{"formula": "Au5Cu3(110) surface", "sg": "#123", "case": "8.0 Å film", "xc": "DFT-r2SCAN", "work function [eV]": 5.0}
{"formula": "RuPt2(001) surface", "sg": "#139", "case": "11.7 Å film", "xc": "DFT-r2SCAN", "density of states within about 0.2 eV of the Fermi level [states/eV per atom]": 1.239}
{"formula": "ordered Hg0.25Zn0.75Te", "sg": "#25", "xc": "WC", "volume [Å³ per atom]": 31}
{"formula": "SrSiV2O8", "sg": "#147", "xc": "HISS", "computed smallest direct gap [eV]": 5.374}